First-principles data

An In atom (bonded to 6 O at 2.06 to 2.34 Å) in amorphous InGaZnO4 of low density (5.24 g/cm³) (defect-free, quenched sample 8) was studied in r2SCAN with semicore states (remark: such values missed their lab check, which had only other elements; a learned potential made the glass), where its QCC C_Q for In-115 equals -229 MHz.